Crystal & Theory & Carbon-silicon distance in the activated complex (bond being broken) [Å] & Transition-state imaginary-mode wavenumber with immobile slab atoms, sign dropped [1/cm] & Bader charge on the adsorbate in the transition state (net) [e] & Zero-point energy contribution to the forward activation barrier [eV] \\
\hline
the reaction SiC* → C* + Si* on Mo(321) & rev-vdW-DF2 & 3.76 & 88 & -1.44 & -0.02 \\